First-principles data

Q: What does rev-vdW-DF2 give for Rh(CH3C(O)CHC(CH2)O)(acac)2 adsorbed on Rh(100) (acac: acetylacetonate)?
A: The shortest Rh_ads–Rh_surf distance is 2.49 Å, the shortest C–Rh bond length between adsorbate and surface is 2.12 Å, the shortest O–Rh bond length between adsorbate and surface is 2.01 Å, the length of the longest C-C bond within the adsorbed species is 1.52 Å, the longest intra-adsorbate Rh-O bond length is 2.16 Å and the longest intra-adsorbate C-O bond length is 1.37 Å.